Cs5O8TeV2Y in No. 194 / r²SCAN / mass per unit volume: 3.71 g/cc / energy of cohesion: 4.90 eV per atom
MnRhSb in No. 216 / r²SCAN / mass per unit volume: 8.18 g/cc / energy above the convex hull of competing phases: 27 meV atom⁻¹ / energy of cohesion: 4.20 eV per atom / DOS(E_F): 0.58 per eV per atom
Gd2O2(CO3) in Pnma / r²SCAN / mass per unit volume: 6.67 g/cc / energy above the convex hull of competing phases: -54 meV atom⁻¹ / energy of cohesion: 6.74 eV per atom
Ge4Se3Te in No. 31 / r2SCAN+rVV10 / mass per unit volume: 5.62 g/cc / energy above the convex hull of competing phases: 70 meV atom⁻¹ / energy of cohesion: 3.48 eV per atom